Simulation summary

When monoclinic C$_{2}$H$_{5}$N$_{4}$O$_{3}$PZn [C2/c] is calculated with r²SCAN+rVV10, the B/G is 2.71, the longitudinal wave velocity is 3.84 km/s, the transverse elastic wave velocity v$_{t}$ is 1.91 km/s, the mean sound velocity v$_{m}$ is 2.14 km/s, the characteristic Debye temperature Θ is 290 K and the κ$_{L}$,min is 0.88 W/m·K. We ran DFT-r2SCAN on LaGaGe [P3m1] (remark: metallic, and in good metals electrons carry most of the heat) and found that its B/G is 1.40, its longitudinal wave velocity is 4.56 km/s, its transverse elastic wave velocity v$_{t}$ is 2.76 km/s, its mean sound velocity v$_{m}$ is 3.05 km/s, its characteristic Debye temperature Θ is 316 K and its κ$_{L}$,min is 0.68 W/m·K. We ran DFT-r2SCAN on tetragonal Ca1 N4 Sr1 Ti2 [P4mm] and found that its B/G is 3.06, its longitudinal wave velocity is 6.89 km/s, its transverse elastic wave velocity v$_{t}$ is 3.29 km/s, its mean sound velocity v$_{m}$ is 3.70 km/s, its characteristic Debye temperature Θ is 457 K and its κ$_{L}$,min is 1.3 W/m·K. We ran DFT-r2SCAN on tetragonal Fe1 Hf5 Rh4 [P4/mmm] (remark: metallic, and in good metals electrons carry most of the heat) and found that its B/G is 3.80, its longitudinal wave velocity is 4.23 km/s, its transverse elastic wave velocity v$_{t}$ is 1.87 km/s, its mean sound velocity v$_{m}$ is 2.11 km/s, its characteristic Debye temperature Θ is 244 K and its κ$_{L}$,min is 0.67 W/m·K.